## HfZrRuRh in F-43m, (110) surface plane, slab thickness = 4.6 Å
hybrid DFT (HSE06) results
DOS within ~0.2 eV of E<sub>F</sub>: 0.522 states/eV per atom